cubic Laves phase Mo2Zr was studied in revPBE+D3, where its total magnetic moment per atom equals 0.00 μB per atom.
Within revPBE+D3, Gd211 (Pnma, #62) (remark: in its own antiferromagnetic order) is found to have a total magnetic moment per atom of 0.00 μB per atom.
rock-salt ytterbium phosphide was studied in revPBE+D3, where its total magnetic moment per atom equals 0.00 μB per atom.
Within DFT-LDA, fcc calcium is found to have a total magnetic moment per atom of 0.00 μB per atom.
Within r2SCAN+U, LiNiPO4 (Pnma) (remark: in its own antiferromagnetic order) is found to have a total magnetic moment per atom of 0.00 μB per atom.
Within r2SCAN meta-GGA, LiO8W2Yb (P2/c, #13) is found to have a total magnetic moment per atom of 0.08 μB per atom.
tetragonal europium orthovanadate (I4_1/amd, #141) was studied in r2SCAN meta-GGA (remark: in its own antiferromagnetic order), where its total magnetic moment per atom equals 0.00 μB per atom.
Within PBE+D3, L21 MnRh2Sn (remark: in its own antiferromagnetic order) is found to have a total magnetic moment per atom of 0.00 μB per atom. In the lab, it shows a saturation moment per atom of 0.775 μB (Heusler, 5 K).
Within HSE06 hybrid DFT, C14 Mn2Nb (remark: in its own antiferromagnetic order) is found to have a total magnetic moment per atom of 0.00 μB per atom.
Within r2SCAN+D4, HoRh (Pm-3m, #221) (remark: 4f moments left out) is found to have a total magnetic moment per atom of 0.00 μB per atom.
cubic perovskite KMnF3 (Pm-3m) was studied in HSEsol (remark: in its own antiferromagnetic order), where its total magnetic moment per atom equals 0.00 μB per atom.
Within PBE+D3, CeWO4Cl (Pc) is found to have a total magnetic moment per atom of 0.14 μB per atom.